When HfTaNbN3 (Imm2, orthorhombic) (P = 4 GPa) is calculated with DFT-PBEsol, the distance from Hf to its farthest first-shell neighbor is 2.192 Å and the volume strain ε_V is -1.284 %. We ran DFT-PBEsol on BaSrTi2O6 (I4mm, tetragonal) (strained +3% in shear between [001] and [100]) and found that its electron effective mass is 0.78 mₑ. When CoNiCu (I4mm, tetragonal) (under uniaxial strain of -1% in the [110] direction) is calculated with PET-OMat-S (machine-learned potential), the mean atomic volume is 11 Å3/atom. We ran MACE-MPA-0 (machine-learned potential) on Na2PbSnO4 (P-6m2) and found that its mean atomic volume is 16 Å3/atom. We ran vdW-DF-cx on Bi2FeAlO6 (R3, rhombohedral) (+2% (0001) biaxial strain) (remark: not the ground state) and found that its magnetic moment per atom is 0.5 μB/atom. We ran PBE+D3(BJ) on In3GaSe2S2 (R3m, rhombohedral) (-0.5% (0001) biaxial strain) and found that its mean atomic volume is 26 Å3/atom. When AlBNP (P3m1) is calculated with DFT (LDA), the calculated lowest direct band-gap energy E_dir is 1.359 eV. We ran DFT (r2SCAN) on ordered Si0.5Sn0.5 (Fm-3m, cubic) (+1.5% (001) biaxial strain) and found that its mean atomic volume is 23 Å3/atom.